HSE06 predicts that Sn5SiO12 [Cm] (remark: doubtful: it includes the strain energy of another functional's geometry) has a mixing energy relative to SiO2 and SnO2 in the Ibam structure of 56.00 meV per atom.